| Crystal | Space group | Method | Remark | Bulk over shear modulus | Longitudinal sound speed [km/s] | Transverse sound speed [km/s] | Mean sound speed [km/s] | Debye temperature [K] | Minimum lattice thermal conductivity [W/(m K)] |
|---|---|---|---|---|---|---|---|---|---|
| CaLa4Zn | P4/mmm | r2SCAN meta-GGA | metallic, and in good metals electrons carry most of the heat | 1.56 | 3.05 | 1.79 | 1.99 | 180 | 0.34 |